Simulation summary

| Crystal | Symmetry | Case | Functional | Result |
|---|---|---|---|---|
| C4H9NO4Se | Pc | +1.6% biaxial strain in the (001) plane | r2SCAN+D3(BJ) | volume 9.8 Å³/atom |
| orthorhombic VCo2 | Immm | - | PBEsol | net magnetic moment 0.43 μB/atom |